Al(CH$_3$)Br surface species on an Al$_3$Ta(110) slab with aluminum termination was studied in rev-vdW-DF2, where its shortest bond from adsorbate Al to surface Ta equals 2.69 Å, its shortest bond from adsorbate Al to surface Al equals 2.86 Å, its shortest bond from adsorbate Br to surface Al equals 2.58 Å, its Al-Br bond length within the adsorbate equals 2.53 Å, its Al-C bond length within the adsorbate equals 1.97 Å and its C-H bond length within the adsorbate equals 1.10 Å.

I$_{\mathrm{Ge}}$ in Ge was studied in DD-RSH-CAM, where its distance from the I atom to its nearest neighbour, Ge (charge +2) equals 2.78 Å, its displacement of the I atom from the lattice site (charge +2) equals 0.07 Å, its distance from the I atom to its nearest neighbour, Ge (charge +1) equals 2.79 Å, its displacement of the I atom from the lattice site (charge +1) equals 0.07 Å, its distance from the I atom to its nearest neighbour, Ge (charge 0) equals 2.73 Å and its displacement of the I atom from the lattice site (charge 0) equals 0.93 Å.